First-principles data

r2SCAN+rVV10 predicts that a shorted Hf0.5Zr0.5O2-based FeCAP (Pca21 phase, (111) orientation) with Au(111) electrodes (6 cation planes thick, ordered alloy, fcc Au strained to fit the film, abrupt single-domain model, polarization counted from cubic fluorite, at the interface that the polarization points away from) (remark: not checked against measurements; the electrode is strained by up to 7.2%; an electrode reconstructed) has a number of contacts per unit area between film O and electrode Au atoms of 4.4 per nm², a shortest O(film)–Au(electrode) distance of 2.20 Å, a mean contact distance between the film's oxygen and the electrode's gold atoms of 2.24 Å, a number of contacts per unit area between film Zr and electrode Au atoms of 6.6 per nm², a shortest Zr(film)–Au(electrode) distance of 3.10 Å and a mean contact distance between the film's zirconium and the electrode's gold atoms of 3.27 Å.